[PET-MAD-S 1.6 (machine-learned potential)] TiMoN2 in C2/m, +1.6% biaxial strain in the (100) plane, other dimensions held: total energy per atom referenced to zero strain = 10.31 meV per atom, average in-plane normal stress (+ tensile, − compressive) = 10.16 GPa
[PBEsol] Ru₂Si in P6₃/mmc, No. 194, P = 6 GPa: V/N = 12.8 Å³/atom
[PBEsol] AlTaO₄ (aluminium tantalate) in Cmmm, No. 65: lattice constant a = 6.390 Å, lattice constant b = 6.516 Å, cell length c = 2.984 Å, volumetric mass density = 7.270 g/cc, average distance from each atom to its closest neighbor = 1.942 Å; vs experiment: AlTaO4 (alumotantite, Pbcn): density = 7.47 g/cm³
[PW91] Sn₂Cu₂AuAg₃ in Pm, No. 6, (010) plane strained biaxially by +3%: V/N = 18.4 Å³/atom
[PBE] Sb2Te3, sheet: ionization potential = 4.94 eV
[SCAN] Au₂AsPO₈ in C2, No. 5: electron effective mass = 2.98 m_0
[PBE] Re₂MoTa in P2/m, No. 10: average of the 8 shortest interatomic distances from the Mo site = 2.738 Å
[PBEsol] ordered Cd₀.₅Mg₀.₅Te in P3m1, No. 156: lowest zone-center optical phonon frequency (negative if imaginary) = 31.18 1/cm
[PBEsol] SnZnS₂ in P4mm, No. 99 (remark: doubtful: it includes the strain energy of another functional's geometry): ΔEf = -0.35 eV per atom
[PBE] Zr₂CSi in Pmmn, No. 59: V/N = 16.3 Å³/atom
[r2SCAN] α-silver orthovanadate, (001)-plane biaxial strain: -2.25%, cell clamped out of plane: lowest zone-center optical phonon frequency (negative if imaginary) = 41.05 1/cm, mean high-frequency relative permittivity = 6.073, direction-averaged n(0) = 2.464
[SevenNet-0 (machine-learned potential)] Sc2AlRuO6 in R3 (remark: without LO-TO splitting): maximum zone-center phonon frequency (no LO-TO splitting) = 612 1/cm